We ran LDA on ordered Cd0.25Zn0.75O (space group P-43m, no. 215) and found that its lowest optical-branch frequency at the BZ center (negative for an imaginary mode) is 95.51 cm^-1.
When CoTe (space group P63/mmc) (-1.5% biaxial strain in the (0001) plane) is calculated with MACE-MPA-0 (machine-learned potential), the lowest optical-branch frequency at the BZ center (negative for an imaginary mode) is 78.62 cm^-1.
We ran r2SCAN on half-Heusler yttrium platinum bismuth (+1.6% axial strain in the [001] direction) and found that its lowest optical-branch frequency at the BZ center (negative for an imaginary mode) is 108.3 cm^-1.
We ran MACE-MPA-0+D3(BJ) (machine-learned potential) on Hf2PbBaO6 (space group Pmm2, no. 25) and found that its lowest optical-branch frequency at the BZ center (negative for an imaginary mode) is 28.36 cm^-1.
We ran r2SCAN on zincblende zinc(II) sulfide (+3.6% shear, axes [001] and [110]) and found that its lowest optical-branch frequency at the BZ center (negative for an imaginary mode) is 269.0 cm^-1, its one-third of the trace of the high-frequency dielectric tensor is 5.440 and its n_∞ (orientational average) is 2.332. Measurements on unstrained ZnS (cubic, F-43m) find a refractive index of 2.35 (at 633 nm, bulk). Measurements on unstrained ZnS (zincblende, F-43m) find an electronic permittivity of 5.07.
When InGaN2 (space group R3m) is calculated with PET-MAD-S 1.6 (machine-learned potential), the lowest optical-branch frequency at the BZ center (negative for an imaginary mode) is 107.1 cm^-1.
When a sheet of YTe2I2 is calculated with PBEsol, the lowest optical-branch frequency at the BZ center (negative for an imaginary mode) is 17.16 cm^-1.
When wurtzite aluminium nitride (+1% axial strain in the [0001] direction) is calculated with PBEsol, the lowest optical-branch frequency at the BZ center (negative for an imaginary mode) is 233.2 cm^-1.